First-principles data

crystal  symmetry  case  method  remark  result
CaZnHf2N4  Cmcm  Sc substitutional on Ca (Sc_Ca), substitution level 1/4  DFT (r2SCAN)  -  a 3.240 angstrom; lattice parameter b 10.80 angstrom; length of lattice vector c 11.37 angstrom; mean distance between the dopant and its 2 nearest neighbours 2.179 angstrom; ΔV_atom/V_atom -0.550 %
EuGa2Al2  I4/mmm  neutral missing Al atom (v_Al), 25-atom cell, chemical potentials of the pure elements  DFT (r2SCAN)  doubtful: it includes the strain energy of another functional's geometry  formation enthalpy 0.84 eV
Nb5Te4  I4/m  I substitutional on Te (I_Te), substitution level 1/12  rev-vdW-DF2  doubtful: it includes the strain energy of another functional's geometry  energy of substitution 0.25 eV
Na4LiI5  R-3m  neutral I vacancy (site 3 of 3), 30-atom cell, from the pure elements  DFT-PBEsol  -  formation enthalpy 3.67 eV